Computed values

When interstitial O at the (11-21)[1-100] symmetric tilt grain boundary in hcp Ti (one O atom per 0.25 nm² of boundary, pulled along its normal at 0 K with the lateral lattice held, 36-site bicrystal 5.1 Å across at its narrowest with boundaries 13 Å apart) is calculated with RPBE (remark: not checked against measurements; a lower structure of the boundary may exist; the cell's two boundaries interact; the boundary hardly binds this guest, so it's unlikely to reach this coverage), the last normal stress before it first gives way is 15.3 GPa. When interstitial B at the Σ9 (221)[1-10] symmetric tilt grain boundary in CsCl-type NiAl (one B atom per 0.25 nm² of boundary, pulled along its normal at 0 K with the lateral lattice held, 56-site bicrystal 4.0 Å across at its narrowest with boundaries 14 Å apart) is calculated with DFT-r2SCAN (remark: not checked against measurements; a lower structure of the boundary may exist), the last normal stress before it first gives way is 17.7 GPa.